Relaxed structures from a DFT study of Sb on As's site at the As core of the Lomer edge dislocation in GaAs (F-43m)

They can include metastable forms and reference structures, such as a clean host or a free molecule. Learned potentials proposed many of the starting structures, and made any amorphous part.

The defect in the dipole's cell (As279Ga280Sb), relaxed in r2SCAN:
560
Lattice="19.9079 -20.1493 -2.0116 19.9108 20.1493 1.9971 0 0 16.0337" pbc="T T T"
Ga 19.953 -18.003 -0.008
As 22.046 -16.565 -0.009
As 18.075 -16.514 -0.007
Ga 24.431 -12.284 -0.009
Ga 20.44 -12.249 -0.008
Ga 16.547 -12.139 -0.006
Ga 12.631 -11.978 -0.007
As 26.511 -10.885 -0.01
As 18.534 -10.752 -0.006
As 22.454 -10.812 -0.009
As 10.615 -10.674 -0.004
As 14.638 -10.678 -0.006
Ga 8.634 -6.675 -0.003
Ga 12.598 -6.674 -0.005
Ga 16.497 -6.564 -0.006
Ga 20.367 -6.475 -0.008
Ga 24.377 -6.469 -0.01
Ga 28.467 -6.38 -0.012
Ga 32.585 -6.385 -0.013
As 10.615 -5.362 -0.004
As 6.728 -5.224 -0.003
As 14.503 -5.224 -0.005
As 18.354 -5.037 -0.008
As 22.318 -5.028 -0.009
As 26.355 -4.976 -0.011
As 34.706 -4.999 -0.027
As 30.526 -4.859 -0.014
Ga 9.399 -1.238 -0.004
Ga 11.833 -1.238 -0.004
Ga 5.554 -0.823 -0.002
Ga 15.677 -0.822 -0.006
Ga 1.542 -0.743 -0.001
Ga 19.69 -0.743 -0.007
Ga 23.726 -0.698 -0.008
Ga 37.328 -0.702 -0.014
Ga 27.816 -0.619 -0.01
Ga 33.244 -0.621 -0.01
Ga 32.278 2.734 1.891
As 19.569 -19.405 1.997
Ga 18.292 -15.096 1.997
Ga 22.258 -15.142 1.996
As 20.329 -13.673 1.996
As 24.346 -13.737 1.995
As 16.478 -13.518 1.998
Ga 18.532 -9.358 1.997
Ga 22.454 -9.366 1.995
Ga 26.499 -9.395 1.994
Ga 10.616 -9.332 2
Ga 14.627 -9.332 1.998
As 8.606 -8.017 2.001
As 12.624 -8.016 1.999
As 16.578 -7.933 1.998
As 20.472 -7.898 1.996
As 24.464 -7.929 1.994
As 28.511 -7.877 1.993
Ga 10.616 -4.03 2
Ga 6.846 -3.864 2.001
Ga 14.386 -3.864 1.999
Ga 18.158 -3.625 1.996
Ga 22.128 -3.597 1.994
Ga 34.855 -3.555 1.974
Ga 26.218 -3.519 1.993
Ga 30.525 -3.372 1.994
As 8.792 -2.512 2
As 12.44 -2.513 2
As 5.122 -2.214 2.003
As 16.109 -2.214 1.998
As 20.046 -2.148 1.997
As 24.053 -2.117 1.996
As 32.857 -2.074 1.965
As 37 -2.123 1.99
As 28.216 -2.019 1.998
Ga 8.183 1.909 2.002
Ga 13.047 1.909 1.998
Ga 4.056 2.098 2.003
Ga 17.174 2.098 1.996
Ga 21.183 2.147 1.994
Ga 25.118 2.21 1.994
Ga 35.923 2.202 1.989
Ga 28.771 2.697 1.977
As 10.615 3.106 2
As 6.241 3.467 2.002
As 14.989 3.467 1.998
As 19.091 3.584 1.997
As 23.059 3.639 1.995
As 26.751 3.946 1.985
As 34.305 3.955 1.974
As 30.512 4.288 1.98
Ga 8.6 7.717 2.001
Ga 12.633 7.716 1.999
Ga 16.71 7.863 1.998
Ga 20.703 7.897 1.996
Ga 24.594 8.009 1.995
Ga 28.51 8.171 1.995
As 10.616 9.241 2
As 14.63 9.262 1.999
As 18.689 9.333 1.997
As 22.608 9.396 1.995
As 26.502 9.471 1.996
Ga 24.645 13.585 1.995
Ga 16.776 13.665 1.992
Ga 20.777 13.671 1.996
As 18.827 15.117 1.996
As 22.788 15.111 1.996
Ga 19.953 -18.003 4.002
As 22.046 -16.565 4.001
As 18.075 -16.514 4
Ga 24.431 -12.284 3.999
Ga 20.44 -12.249 4.001
Ga 16.547 -12.139 4.002
Ga 12.631 -11.978 4.005
As 26.511 -10.885 3.998
As 18.534 -10.752 4.001
As 22.454 -10.812 3.999
As 10.615 -10.674 4.004
As 14.638 -10.678 4.003
Ga 8.633 -6.675 4.005
Ga 12.598 -6.674 4.003
Ga 16.497 -6.564 4.002
Ga 20.368 -6.475 4
Ga 24.377 -6.468 3.998
Ga 28.466 -6.381 3.998
Ga 32.588 -6.385 3.997
As 10.615 -5.362 4.004
As 6.728 -5.224 4.005
As 14.503 -5.224 4.003
As 18.354 -5.037 4.001
As 22.318 -5.027 4
As 26.356 -4.975 3.998
As 34.703 -4.987 3.996
As 30.528 -4.863 3.997
Ga 9.399 -1.239 4.004
Ga 11.832 -1.239 4.004
Ga 5.557 -0.823 4.007
Ga 15.672 -0.823 4.002
Ga 33.334 -0.763 3.997
Ga 1.551 -0.744 4.008
Ga 19.678 -0.743 4.001
Ga 23.695 -0.698 3.999
Ga 37.349 -0.702 3.995
Ga 27.755 -0.621 3.998
As 7.752 0.529 4.006
As 13.478 0.53 4.003
As 3.683 0.694 4.008
As 17.545 0.695 4.001
As 21.565 0.747 4
As 25.577 0.817 4
As 35.451 0.801 3.994
Sb 31.778 1.295 3.996
As 29.152 1.363 3.997
Ga 10.615 4.632 4.004
Ga 6.402 4.909 4.006
Ga 14.829 4.909 4.003
Ga 18.881 5.007 4.001
Ga 22.847 5.054 4
Ga 26.676 5.308 3.998
Ga 34.372 5.309 3.996
Ga 30.53 5.573 3.997
As 8.581 6.213 4.005
As 12.65 6.212 4.004
As 16.793 6.41 4.002
As 20.811 6.475 4.001
As 24.661 6.632 3.999
As 28.518 6.832 3.998
As 32.535 6.838 3.996
Ga 10.617 10.745 4.004
Ga 14.644 10.751 4.003
Ga 18.691 10.777 4.002
Ga 22.612 10.789 4
Ga 26.514 10.817 3.999
As 16.682 12.213 4.002
As 20.671 12.248 4.001
As 24.563 12.217 3.999
As 12.632 12.269 4.003
Ga 19.019 16.549 4.001
Ga 22.985 16.523 4
As 21.098 18 4.001
As 19.556 -19.405 6.006
Ga 18.293 -15.095 6.005
Ga 22.259 -15.141 6.005
As 20.33 -13.673 6.005
As 24.347 -13.737 6.004
As 16.489 -13.505 6.014
Ga 18.532 -9.358 6.005
Ga 22.455 -9.366 6.003
Ga 26.5 -9.395 6.003
Ga 10.615 -9.331 6.008
Ga 14.627 -9.332 6.007
As 8.606 -8.016 6.009
As 12.624 -8.016 6.007
As 16.578 -7.932 6.006
As 20.472 -7.898 6.004
As 24.464 -7.929 6.003
As 28.511 -7.877 6.002
Ga 10.616 -4.029 6.008
Ga 6.846 -3.864 6.009
Ga 14.386 -3.864 6.008
Ga 18.158 -3.625 6.005
Ga 22.128 -3.596 6.005
Ga 34.855 -3.555 6.019
Ga 26.218 -3.52 6.003
Ga 30.525 -3.372 6.001
As 8.791 -2.512 6.008
As 12.439 -2.513 6.009
As 5.123 -2.214 6.011
As 16.109 -2.214 6.006
As 20.046 -2.148 6.004
As 24.053 -2.116 6.002
As 32.857 -2.074 6.027
As 37 -2.123 6
As 28.216 -2.02 5.999
Ga 8.183 1.909 6.011
Ga 13.047 1.909 6.007
Ga 4.056 2.098 6.013
Ga 17.174 2.098 6.006
Ga 21.183 2.147 6.006
Ga 25.117 2.21 6.006
Ga 35.923 2.203 6
Ga 28.771 2.697 6.018
As 10.615 3.106 6.009
As 6.241 3.467 6.011
As 14.989 3.467 6.007
As 19.091 3.584 6.006
As 23.058 3.639 6.006
As 26.751 3.946 6.012
As 34.305 3.956 6.018
As 30.512 4.288 6.014
Ga 8.6 7.717 6.009
Ga 12.633 7.716 6.008
Ga 16.71 7.863 6.007
Ga 20.702 7.898 6.005
Ga 24.594 8.009 6.003
Ga 28.51 8.171 6.001
As 10.616 9.241 6.009
As 14.63 9.262 6.008
As 18.689 9.333 6.007
As 22.608 9.396 6.004
As 26.502 9.471 6.002
Ga 24.645 13.585 6.003
Ga 16.772 13.671 6.007
Ga 20.777 13.671 6.005
As 18.827 15.119 6.006
As 22.788 15.111 6.005
Ga 32.278 2.734 6.1
Ga 19.95 -18.004 8.01
As 22.044 -16.566 8.008
As 18.074 -16.511 8.009
Ga 24.432 -12.284 8.008
Ga 20.441 -12.249 8.009
Ga 16.552 -12.131 8.016
Ga 12.631 -11.975 8.012
As 26.511 -10.885 8.007
As 22.454 -10.812 8.008
As 10.615 -10.67 8.014
As 14.639 -10.675 8.012
As 18.538 -10.747 8.012
Ga 8.633 -6.674 8.013
Ga 12.598 -6.673 8.011
Ga 16.498 -6.563 8.011
Ga 20.368 -6.474 8.008
Ga 24.377 -6.469 8.007
Ga 28.467 -6.38 8.007
Ga 32.584 -6.385 8.007
As 10.615 -5.361 8.012
As 6.728 -5.224 8.013
As 14.504 -5.224 8.012
As 18.355 -5.037 8.009
As 22.318 -5.027 8.008
As 26.356 -4.976 8.007
As 34.706 -4.998 8.019
As 30.526 -4.859 8.008
Ga 9.399 -1.238 8.013
Ga 11.833 -1.239 8.013
Ga 5.554 -0.823 8.015
Ga 15.677 -0.823 8.01
Ga 1.542 -0.744 8.016
Ga 19.69 -0.743 8.009
Ga 23.726 -0.698 8.007
Ga 37.328 -0.702 8.003
Ga 27.816 -0.62 8.006
Ga 33.244 -0.62 8.003
As 7.75 0.529 8.014
As 13.48 0.529 8.011
As 3.678 0.694 8.016
As 17.552 0.694 8.009
As 21.583 0.745 8.008
As 25.62 0.819 8.008
As 35.434 0.817 8.005
As 29.28 1.346 8.01
As 31.77 1.342 8.044
Ga 10.615 4.632 8.013
Ga 6.402 4.909 8.015
Ga 14.829 4.908 8.011
Ga 18.881 5.007 8.01
Ga 22.846 5.054 8.01
Ga 26.669 5.316 8.014
Ga 34.388 5.325 8.018
Ga 30.515 5.593 8.012
As 8.581 6.213 8.014
As 12.65 6.212 8.012
As 16.792 6.41 8.011
As 20.81 6.476 8.01
As 24.655 6.637 8.011
As 28.506 6.848 8.013
As 32.535 6.839 8.007
Ga 10.617 10.745 8.013
Ga 14.644 10.751 8.012
Ga 18.691 10.777 8.011
Ga 22.612 10.789 8.008
Ga 26.515 10.817 8.006
As 16.682 12.213 8.013
As 20.671 12.248 8.01
As 24.563 12.217 8.007
As 12.632 12.269 8.013
Ga 19.019 16.549 8.011
Ga 22.985 16.523 8.009
As 21.097 18.001 8.009
As 19.554 -19.405 10.014
Ga 18.292 -15.094 10.014
Ga 22.258 -15.142 10.013
As 20.329 -13.672 10.013
As 24.346 -13.738 10.012
As 16.479 -13.514 10.015
Ga 18.535 -9.353 10.015
Ga 22.455 -9.366 10.012
Ga 26.5 -9.395 10.011
Ga 10.616 -9.328 10.017
Ga 14.627 -9.329 10.015
As 8.606 -8.015 10.018
As 12.624 -8.013 10.016
As 16.579 -7.931 10.015
As 20.474 -7.895 10.013
As 24.465 -7.929 10.012
As 28.511 -7.877 10.011
Ga 10.616 -4.03 10.017
Ga 6.845 -3.864 10.018
Ga 14.386 -3.863 10.016
Ga 18.16 -3.625 10.014
Ga 22.13 -3.595 10.012
Ga 26.221 -3.519 10.011
Ga 34.834 -3.525 10.01
Ga 30.527 -3.361 10.01
As 8.791 -2.512 10.017
As 12.44 -2.513 10.017
As 5.121 -2.215 10.02
As 16.11 -2.214 10.014
As 20.048 -2.148 10.013
As 24.058 -2.117 10.012
As 36.994 -2.12 10.008
As 28.223 -2.023 10.01
As 32.832 -2.026 10.007
Ga 8.182 1.909 10.019
Ga 13.049 1.909 10.015
Ga 4.053 2.097 10.021
Ga 17.178 2.097 10.014
Ga 21.19 2.145 10.013
Ga 25.128 2.206 10.012
Ga 35.924 2.208 10.009
Ga 28.791 2.686 10.011
Ga 32.259 2.686 10.029
As 10.615 3.106 10.017
As 6.24 3.467 10.019
As 14.991 3.466 10.015
As 19.096 3.583 10.014
As 23.067 3.636 10.013
As 26.767 3.935 10.012
As 34.283 3.936 10.012
As 30.525 4.283 10.011
Ga 8.6 7.717 10.018
Ga 12.633 7.716 10.017
Ga 16.71 7.863 10.016
Ga 20.702 7.898 10.014
Ga 24.592 8.013 10.015
Ga 28.506 8.181 10.015
As 10.616 9.241 10.017
As 14.63 9.262 10.017
As 18.689 9.333 10.016
As 22.606 9.398 10.014
As 26.498 9.477 10.013
Ga 24.645 13.586 10.011
Ga 16.776 13.665 10.022
Ga 20.777 13.671 10.014
As 18.827 15.118 10.016
As 22.787 15.112 10.013
Ga 19.95 -18.004 12.018
As 22.044 -16.566 12.017
As 18.074 -16.511 12.018
Ga 24.432 -12.284 12.016
Ga 20.441 -12.249 12.017
Ga 16.551 -12.131 12.014
Ga 12.631 -11.975 12.02
As 26.511 -10.885 12.015
As 22.454 -10.812 12.016
As 10.615 -10.671 12.02
As 14.639 -10.676 12.019
As 18.537 -10.748 12.016
Ga 8.633 -6.674 12.023
Ga 12.598 -6.673 12.021
Ga 16.498 -6.563 12.02
Ga 20.369 -6.473 12.018
Ga 24.378 -6.468 12.015
Ga 28.468 -6.378 12.014
Ga 32.583 -6.381 12.013
As 10.615 -5.361 12.022
As 6.727 -5.224 12.022
As 14.504 -5.224 12.021
As 18.355 -5.037 12.018
As 22.319 -5.026 12.017
As 26.357 -4.975 12.015
As 34.696 -4.98 12.013
As 30.526 -4.855 12.014
Ga 9.398 -1.238 12.021
Ga 11.833 -1.239 12.021
Ga 5.553 -0.823 12.024
Ga 15.677 -0.823 12.019
Ga 1.541 -0.743 12.025
Ga 19.691 -0.743 12.018
Ga 23.728 -0.698 12.016
Ga 37.325 -0.7 12.012
Ga 27.818 -0.62 12.015
Ga 33.235 -0.623 12.013
As 7.749 0.529 12.023
As 13.481 0.529 12.019
As 3.677 0.694 12.025
As 17.554 0.694 12.018
As 21.585 0.745 12.017
As 25.622 0.818 12.017
As 35.43 0.817 12.011
As 29.279 1.345 12.014
As 31.766 1.34 12.013
Ga 10.616 4.631 12.021
Ga 6.402 4.909 12.023
Ga 14.83 4.908 12.019
Ga 18.884 5.006 12.018
Ga 22.851 5.052 12.017
Ga 26.678 5.309 12.015
Ga 34.375 5.311 12.013
Ga 30.524 5.584 12.014
As 8.581 6.212 12.022
As 12.65 6.211 12.02
As 16.794 6.409 12.019
As 20.813 6.473 12.017
As 24.662 6.632 12.016
As 28.513 6.842 12.015
As 32.536 6.84 12.013
Ga 10.616 10.745 12.022
Ga 14.643 10.751 12.021
Ga 18.691 10.775 12.021
Ga 22.61 10.791 12.017
Ga 26.512 10.823 12.016
As 16.682 12.209 12.025
As 20.67 12.249 12.019
As 24.56 12.221 12.016
As 12.631 12.269 12.023
Ga 22.983 16.523 12.018
Ga 19.014 16.551 12.019
As 21.094 18 12.018
As 19.556 -19.405 14.022
Ga 18.293 -15.095 14.023
Ga 22.259 -15.141 14.021
As 20.33 -13.673 14.022
As 24.347 -13.738 14.02
As 16.489 -13.506 14.016
Ga 18.531 -9.358 14.023
Ga 22.454 -9.367 14.02
Ga 26.5 -9.395 14.019
Ga 10.615 -9.331 14.026
Ga 14.627 -9.332 14.024
As 8.606 -8.017 14.027
As 12.624 -8.016 14.025
As 16.578 -7.932 14.024
As 20.472 -7.898 14.021
As 24.464 -7.929 14.019
As 28.511 -7.877 14.018
Ga 10.616 -4.029 14.026
Ga 6.845 -3.863 14.026
Ga 14.387 -3.863 14.025
Ga 18.16 -3.625 14.022
Ga 22.131 -3.595 14.021
Ga 26.221 -3.519 14.019
Ga 34.834 -3.525 14.016
Ga 30.527 -3.361 14.018
As 8.791 -2.512 14.025
As 12.44 -2.513 14.026
As 5.121 -2.214 14.028
As 16.11 -2.214 14.023
As 20.048 -2.148 14.022
As 24.059 -2.116 14.021
As 36.994 -2.12 14.015
As 28.223 -2.023 14.02
As 32.832 -2.026 14.019
Ga 8.182 1.909 14.027
Ga 13.049 1.909 14.024
Ga 4.053 2.097 14.029
Ga 17.178 2.097 14.022
Ga 21.19 2.145 14.021
Ga 25.128 2.206 14.021
Ga 35.924 2.208 14.013
Ga 28.791 2.686 14.017
Ga 32.259 2.686 13.997
As 10.615 3.106 14.025
As 6.24 3.467 14.027
As 14.991 3.466 14.024
As 19.096 3.583 14.022
As 23.067 3.636 14.021
As 26.767 3.935 14.018
As 34.283 3.936 14.014
As 30.524 4.283 14.016
Ga 8.599 7.716 14.026
Ga 12.632 7.715 14.025
Ga 16.71 7.862 14.023
Ga 20.704 7.896 14.021
Ga 24.593 8.012 14.017
Ga 28.506 8.18 14.015
As 10.616 9.24 14.025
As 14.63 9.261 14.024
As 18.691 9.329 14.023
As 22.607 9.397 14.019
As 26.498 9.477 14.018
Ga 24.644 13.587 14.021
Ga 16.768 13.676 14.024
Ga 20.775 13.672 14.023
As 18.824 15.12 14.023
As 22.786 15.112 14.022
As 7.75 0.529 16.031
As 13.48 0.529 16.028
As 3.678 0.694 16.033
As 17.553 0.694 16.026
As 21.583 0.745 16.025
As 25.62 0.819 16.026
As 35.434 0.817 16.017
As 29.28 1.346 16.018
As 31.77 1.341 15.981
Ga 10.615 4.632 16.029
Ga 6.402 4.909 16.031
Ga 14.829 4.908 16.028
Ga 18.881 5.007 16.026
Ga 22.847 5.054 16.025
Ga 26.669 5.316 16.016
Ga 34.388 5.324 16.008
Ga 30.515 5.593 16.015
As 8.581 6.212 16.03
As 12.65 6.211 16.029
As 16.793 6.41 16.027
As 20.81 6.475 16.026
As 24.656 6.637 16.021
As 28.506 6.848 16.017
As 32.535 6.838 16.019
Ga 10.616 10.745 16.029
Ga 14.643 10.751 16.027
Ga 18.692 10.775 16.025
Ga 22.612 10.789 16.025
Ga 26.515 10.817 16.025
As 16.683 12.209 16.023
As 20.671 12.247 16.026
As 24.564 12.217 16.025
As 12.631 12.269 16.027
Ga 22.983 16.524 16.026
Ga 19.014 16.551 16.027
As 21.094 18.001 16.026
